DFT results

At the r²SCAN level, Zr$_{3}$Fe$_{2}$H$_{8}$ (Cmmm, No. 65) shows a net magnetic moment of 0.00 μB/atom.

According to HSE, KSrBiF$_{6}$ (P3, No. 143) has a net magnetic moment of 0.00 μB/atom.

At the r2SCAN+rVV10 level, CsLuO$_{2}$ (P$\bar{3}$m1, No. 164) shows a net magnetic moment of 0.00 μB/atom.

At the GGA-PBE level, LiZnP (F-43m) shows a net magnetic moment of 0.00 μB/atom.